DFT results

Al4 La1 Ta2 (I4/mmm, tetragonal); r²SCAN; ΔHf: -0.34 eV atom⁻¹
Ir1 Pt1 Zn2 (P4/mmm, tetragonal); r²SCAN; ΔHf: -0.42 eV atom⁻¹
Ag1 Rh5 Y6 (Immm, orthorhombic); r²SCAN; ΔHf: -0.77 eV atom⁻¹
F2 Fe1 O8 P2 V1 (P-1, triclinic); r2SCAN+U; ΔHf: -2.37 eV atom⁻¹
Co5RuTe12 (C2/m); r2SCAN+rVV10; ΔHf: -0.14 eV atom⁻¹
Ce2 Cs1 S4 (Pnma, orthorhombic); r2SCAN+rVV10; ΔHf: -2.10 eV atom⁻¹
La1 N4 Y2 Zr1 (P2/m, monoclinic); r²SCAN; ΔHf: -1.78 eV atom⁻¹
Ag3 F12 Li4 Rb1 (Im-3, cubic); r²SCAN; ΔHf: -2.23 eV atom⁻¹
Li1 Mn1 Pa1 S4 (Imma, orthorhombic); r²SCAN; ΔHf: -1.54 eV atom⁻¹
Sr4Th3ZrN8 (R-3m); r²SCAN; ΔHf: -1.50 eV atom⁻¹
Ho1 In1 Te2 (R-3m, rhombohedral); r2SCAN+rVV10; ΔHf: -1.13 eV atom⁻¹
chromium monogermanide (Amm2, orthorhombic); r²SCAN; ΔHf: 0.05 eV atom⁻¹
Fe1 Mn5 (C2/m, monoclinic); r²SCAN; ΔHf: 0.02 eV atom⁻¹
F7 Fe1 Sr2 (P21/c, monoclinic); r2SCAN+U; ΔHf: -3.61 eV atom⁻¹
Mg1 Nb4 Ru5 (P4/mmm, tetragonal); r²SCAN; ΔHf: -0.30 eV atom⁻¹
Ag3Co(NH3)2(CN)6 (C2/c); r2SCAN+rVV10; ΔHf: 0.11 eV atom⁻¹